DFT results

| formula | symmetry | functional | result |
|---|---|---|---|
| Cu2PaF8 | I-42m | DFT (r2SCAN) | sizes of spin moments (with spin-orbit coupling, Cu) 0.46 μB; net spin moment (with spin-orbit coupling) 1.00 μB per formula unit |
| MgCoIO6 | P312 | DFT (r2SCAN) | mean Bader basin volume (Mg) 5.0 Å³; mean Bader basin volume (Co) 7.0 Å³; mean Bader basin volume (I) 8.5 Å³; mean Bader basin volume (O) 12.4 Å³ |
| Ca5GeSe6 | C2/m | r2SCAN+rVV10 | electrons per atom (filled shells, Ge 4s) 1.9; band centre from the valence band top (filled shells, Ge 4s) -6.08 eV; electrons per atom (filled shells, Ge 4p) 1.8; electrons per atom (filled shells, Se 4p) 5.3; band centre from the valence band top (filled shells, Se 4p) -1.73 eV |
| Ca2Ni3 | Cmce | DFT (r2SCAN) | formation energy -0.1 eV per atom |
| Cs3SbSe4 | Pnma | r2SCAN with spin–orbit coupling | valence spin splitting 0.00 meV; valence spin splitting coefficient α 0.00 eV Å; conduction spin splitting 0.00 meV; conduction spin splitting coefficient α 0.00 eV Å |
| Ba2NdRuO6 | Fm-3m | DFT (r2SCAN) | electron effective mass 0.82 electron masses |
| Pd3GeBi2 | Cmc21 | DFT (r2SCAN) | states at the Fermi level per eV per atom of its element (Pd 4d) 0.19; states at the Fermi level per eV per atom of its element (Ge 4s) 0.083; states at the Fermi level per eV per atom of its element (Ge 4p) 0.25; states at the Fermi level per eV per atom of its element (Bi 6s) 0.037; states at the Fermi level per eV per atom of its element (Bi 6p) 0.38 |
| GaNpBr4 | Imma | r2SCAN+rVV10 | hole mass (along a) 1.1 m_e |
| BaAg2Zn2 | P-1 | DFT (r2SCAN) | formation energy -0.2 eV per atom |
| InNb(PO4)2(SO4) | Cc | DFT (r2SCAN) | electron mass (along c) 2.7 m_e; electron mass (along b) 4.3 m_e |
| Sr3BiI3 | Pm-3m | r2SCAN+rVV10 | distance to the next valence band 0.00 eV |
| Ag2CuSnSe3S | Cm | r2SCAN+rVV10 | colour CIELAB (L*) 53; colour CIELAB (a*) 7; colour CIELAB (b*) 4; colour CIELAB (C*) 8 |
| Y3Mg3AuAl2 | P-62m | DFT (r2SCAN) | field gradient Vzz (Y) -4.41 ×10²¹ V/m²; field gradient's asymmetry (Y) 0.59; field gradient Vzz (Mg) 0.16 ×10²¹ V/m²; field gradient's asymmetry (Mg) 0.24; quadrupole coupling size (Mg) 0.771 MHz; highest NQR line (Mg) 0.229 MHz |
| Pd5AuSe8 | F-43m | DFT (r2SCAN) | wavelength (dip in reflectance) 510 nm; reflectance (dip in reflectance) 50 % |
| SnGeO4 | Cmmm | DFT (r2SCAN) | elastic constant (C44) 84.6 GPa; elastic constant (C55) 163 GPa; elastic constant (C66) 54.1 GPa |
| Nb3SI3Cl4 | P3m1 | r2SCAN with spin–orbit coupling | valence spin splitting 23 meV; valence spin splitting coefficient α 0.09 eV Å; conduction spin splitting 3 meV; conduction spin splitting coefficient α 0.08 eV Å |